{"formula": "Fe(C6H5O7)(H2O)3⁻ (aq)", "case": "octahedral, quintet, ligand bound by 1 alcohol OH and 2 carboxyl O, protonated at coordinated alcohol O; ligand, in any protonation state: citrate", "xc": "ωB97M-V/SMD//B3LYP-D4 with no outer waters", "min. WBI, Fe–O(ligand carboxyl)": 0.19, "maximum bond order (Wiberg) between Fe and a coordinated carboxyl O": 0.22, "Wiberg bond order from Fe to the ligand's alcohol OH": 0.15, "minimum iron–water Wiberg bond index": 0.14, "maximum Fe–OH₂ Wiberg bond index": 0.15}